Task: estimate the r²SCAN result for a sheet of Sn2PtS4Se2 (remark: doubtful).
Answer: electron affinity 4.9 eV

Task: estimate the PET-OMAD-S (machine-learned potential) result for the H_i (q = 0) defect in tetragonal PdLaMgSi2 (I-4m2) (25 atoms per supercell, pure elements as reference) (remark: doubtful: a label or description may not fit the structure that was computed).
Answer: formation energy 0.1 eV

Q: What does HSEsol give for a (10-10)-oriented trigonal Cd2MgSe3 surface (P-3m1) (3.4 Å thick film)?
A: The ionization potential is 5.8 eV.

Q: What does r²SCAN+SOC give for the (100) surface of IrCu (C2/m) (17.1 Å film)?
A: The density of states within about 0.2 eV of the Fermi level is 1.067 states/eV per atom.

Task: estimate the r²SCAN result for a (110)-oriented tetragonal Ag5Pt4 surface (I4/mmm) (12.0 Å thick film).
Answer: theoretical band gap 0.0 eV

Q: What does GGA-PBEsol give for the V_Eu (q = 0) defect in tetragonal ZnEu (P4/mmm) (Zn-rich limit, 32-atom supercell)?
A: The formation energy is 1.7 eV.

Q: What does LDA give for the (100) surface of YTi2Ga2 (I4/mmm) (4.0 Å film)?
A: The net magnetic moment is 0.4 μB per atom.

Task: estimate the HSE result for the V_Se (q = 0) defect (site 4 of 6) in monoclinic MoWTaSe6 (Cm) (27 atoms per supercell, pure elements as reference) (remark: doubtful: it includes the strain energy of another functional's geometry).
Answer: formation energy 2.9 eV

Task: estimate the HSE result for the (010) surface of Fe5Ir (Cmmm) (8.6 Å film).
Answer: net magnetic moment 2.8 μB per atom

Q: What does v2-sregTM give for the V_Mo (q = 0) defect in tetragonal AuMoZr2 (P4/mmm) (periodic cell with 32 atoms)?
A: The density of states within about 0.4 eV of the Fermi level is 0.813 states/eV per atom.

Q: What does r²SCAN+SOC give for the Pb_Ge defect in tetragonal Rh2SrSiGe (I4mm) (1 out of 5)?
A: The density of states within about 0.4 eV of the Fermi level is 0.322 states/eV per atom.

Q: What does HSE12s give for orthorhombic CaSr2NAs (Imma)?
A: The theoretical widest gap near the Fermi level is 1.123 eV and the theoretical gap between filled and empty levels is 1.123 eV.